Computed values

## cubic dysprosium oxide, Sn dopant on a Dy site, lattice site of multiplicity 8 and Wyckoff letter a, bonded to 6 O, bond lengths averaging 2.28 Å
DD-RSH-CAM results
remark: the host's gap may be too wide; this method missed its lab check; 4f levels left out
(-1/+1) transition level above the valence band: 5.29 eV
(-1/+1) transition level below the conduction band: 1.44 eV

## unsaturated bond on a Ge atom bonded to three other Ge atoms, close to the interface of GeO<sub>2</sub> on Ge(001), 1.5 Å into the Ge from interface 2, total charge +1, reaction: Ge-H + H in a bond of the channel → bare Ge + H2
r2SCAN + harmonic transition-state theory results
remark: one path at one site in one model; only H's modes are counted; no tunnelling; not checked against measurements
reverse H/D kinetic isotope effect at 125 °C: 3.1
reverse H/D kinetic isotope effect at 400 °C: 2.4